DFT results

According to one-shot HSE06 on r2SCAN+rVV10 orbitals and geometries, an M-phase (P21/c) Hf₀.₅Zr₀.₅O₂ (111) film with 6 layers of metal ions and vacuum on both sides (Hf and Zr in alternate planes, bare, doped with 1 Sr for Hf and 1 O vacancy per 49 Å² cell, dopants in the middle layers) (remark: not checked against measurements) has a solution energy with chemical potentials set by B1 SrO and m-HfO₂ of 1.398 eV per Sr.